{"formula": "ordered BeGeP₁.₅Sb₀.₅", "sg": "C2, monoclinic", "xc": "r2SCAN-L", "volume [Å³/atom]": 19.3}